| Formula | Symmetry | System | Functional | Result | expt. |
|---|---|---|---|---|---|
| stannite Cu2CdSiTe4 | I-42m | Cr substituting for Cd, 1 in 4 | r²SCAN | lattice parameter a 6.160 Å; unit-cell parameter c 11.71 Å; doped-site bond distance d_avg, averaged over the 4 nearest neighbours 2.735 Å; volumetric strain based on volume per atom -0.816 % | - |
| stannite SnHgCu2Se4 | - | - | r²SCAN | lattice parameter a 5.864 Å; unit-cell parameter c 11.48 Å | a = 5.827, c = 11.415 Å (stannite, 300 K) |
| Cd3HgTe4 | Pmm2 | - | r²SCAN | lattice parameter a 4.641 Å; b-axis lattice constant 9.277 Å; unit-cell parameter c 6.559 Å | - |
| skippenite (Bi2Se2Te) | #166 | Zn atom occupying a Bi lattice site (Zn_Bi), 1/14 substitution | r²SCAN+D3(BJ) | lattice parameter a 4.211 Å; unit-cell parameter c 29.76 Å; doped-site bond distance d_avg, averaged over the 6 nearest neighbours 3.167 Å; volumetric strain based on volume per atom -1.776 % | - |